First-principles data

gas-phase reaction [Zr(OiPr)4]2 → 2 Zr(OiPr)4 by PBE0-D3(BJ) (remark: not checked against measurements) => dissociation enthalpy (T = 298 K) 145.5 kJ/mol, ΔS(298 K, 1 bar) for the reaction 292 J/(mol K)
gas-phase electron-impact dissociative ionization e + AlHBr2 → AlBr2⁺ + H + 2e by ωB97M-V//ωB97X-D3(BJ) (remark: not checked against measurements) => thermochemical threshold at 0 K 11.02 eV
layered hexagonal phase of GaN with a boron cation fraction of 25%, constrained to stay flat, zero pressure, one Ga36B12N48 SQS by r²SCAN (remark: not checked against measurements) => cell length a 3.056 angstrom, unit-cell dimension along the c axis 5.336 angstrom
amorphous InGaZnO_x (In/Ga/Zn molar ratio 1/3/2), Zn atom (neighbours O at 1.97, 1.98, 2.07 and 2.07 Å; nearest metal Zn at 3.04 Å; 2.32 Å from the defect) at an O vacancy (charge +1; the missing O was bonded to 1 In, 1 Ga and 2 Zn; nearest metals Ga at 1.6 Å, Zn at 1.9 Å, Zn at 2.3 Å, In at 2.7 Å and Ga at 3.5 Å) by r²SCAN (remark: not checked against measurements; a learned potential made the glass; the isotropic part lacks core polarization; this form is never the stable one in HSE06) => isotropic part of the ⁶⁷Zn hyperfine interaction -5.9 MHz, ⁶⁷Zn HFC tensor principal value of least magnitude -5.1 MHz, ⁶⁷Zn HFC tensor principal value of intermediate magnitude -6.0 MHz, ⁶⁷Zn hyperfine coupling A_zz (largest-magnitude principal value) -6.5 MHz
gas-phase reaction Si5H12 → Si(SiH3)3 + SiH3 by ωB97M(2)//PBE0-D3(BJ) => bond-breaking enthalpy at 298 K 309.0 kJ/mol
NbPtSi (space group Pnma), r2SCAN structure, axes b < a < c by r²SCAN + SOC + Boltzmann transport with a constant relaxation time (remark: the same calculation in r2SCAN missed its lab check on Hall coefficients for a constant mean free path) => ordinary Hall coefficient for B ∥ a and ω_cτ ≪ 1 at 295 K (R_H < 0 for electrons) -0.853 ×10⁻¹⁰ m³/C, ordinary R_H at 295 K (H ∥ b, low-field limit, negative if electron-like) -5.56 ×10⁻¹⁰ m³/C, 295 K low-field ordinary Hall coefficient (B along c, electrons negative, holes positive) 5.39 ×10⁻¹⁰ m³/C, 295 K ordinary Hall coeff. (low field, avg. over directions, − for electrons, + for holes) -0.341 ×10⁻¹⁰ m³/C
gas-phase reaction Hdmpd → dmpd + H, Hdmpd: 2,4-dimethyl-1,3-pentadiene, dmpd: 2,4-dimethylpentadienyl by RPBE//PBE0-D3(BJ) (remark: not checked against measurements) => reaction enthalpy at 298 K 319.0 kJ/mol
pristine (010) facet of Pnma NiSi (smallest lattice constant b), C atom (in C5CrO5; bonded to O and Cr; one of 4 alike) of reacted Cr(CO)6 (split into C5CrO5 (on Ni and Si) and CO (on Ni)), surface coverage 0.89 nm⁻² by PBEsol ΔSCF on r²SCAN+rVV10 geometries (remark: not checked against measurements; the thin slab distorts; the surface is metastable, as it has a lower form; other products may be lower) => C 1s core-electron binding energy shift (ΔCEBE) from the C with bonded neighbours O and Cr in Cr(CO)6 vapour, once the pre-adsorption work function is added to the surface value -2.54 eV